Calculated properties

BiIn₃S₄ in Cc, S(In) defect, Wyckoff site 4a, (x, y, z) = (0.03, 0.39, 0.78), atomic chemical potentials minimizing the defect formation energy
functional: r2SCAN+rVV10 with HSE06 band edges
remark: further charges may be stable
E_form (EF at midgap): 1.94 eV